DFT results

When an In atom (bonded to 6 O; 2.48 Å from the defect) at interstitial H (charge +1; as a hydroxyl; nearest metals Ga at 2.4 Å, In at 2.5 Å, In at 2.7 Å, In at 2.9 Å and In at 3.0 Å) in amorphous-phase InGaZnO4 is calculated with LAK on r2SCAN geometries (remark: such values missed their lab check, which had only other elements; a learned potential made the glass), the C_Q (e²qQ/h) of ¹¹⁵In is 173 MHz.